formula; symmetry; system; method; remark; result
BH₃* → BH₂* + H* on acac-precovered Rh(111) (1.3 acac/nm²); -; 1.57 nm² cell, acac: acetylacetonate; r2SCAN+rVV10//rev-vdW-DF2; "the same calculation in rev-vdW-DF2 missed its lab check on clean surfaces' barriers; the slab's lower magnetic state isn't used; the clean surface's cell may differ in width"; ΔE_TS relative to the clean surface (gas-phase reference for both) 0.03 eV
WSi₂ (tungsten disilicide); #139; vacancy-mediated Si self-diffusion jump, 2.63 Å hop along (-0.5, -0.5, -0.17) in fractional coordinates; PBEsol + a wind-force scattering model; "the same calculation in r2SCAN missed its lab check; the scattering model may not suit this case; the calculated sign isn't robust; its sign is often wrong in transition metals"; electron-wind coefficient K = Z*_wind ρ for current along the jump (negative for a push along the electron flow) 1 μΩ·cm
a-InGaZnO₄ (cooling rate 3 K/ps); -; "Zn atom (bonded to 4 O; 3.54 Å from the defect) at interstitial H (charge +1; as a hydroxyl; nearest metals Zn at 2.6 Å, Ga at 2.6 Å, Zn at 2.7 Å, In at 2.8 Å and In at 3.2 Å)"; r2SCAN; "not checked against measurements; a learned potential made the glass; includes a lasting rearrangement of the glass; without the cell's charged background, about 0.2 eV higher per unit of positive charge; with the core hole its sign may differ"; "initial-state chemical shift of the Zn 1s binding energy from its mean in the defect-free film -0.17 eV; initial-state contribution to the Zn 1s binding energy shift, referenced to the same atom with no defect present 0.14 eV"
B₄C (boron carbide); #8; interstitial Mo (Moᵢ); r2SCAN with HSE06 band edges; "a lower state may be missing; a charge may not be stable; such peaks were too low in GaN"; photoluminescence peak energy for radiative recombination of a conduction-band electron with the defect in charge state +1 2.09 eV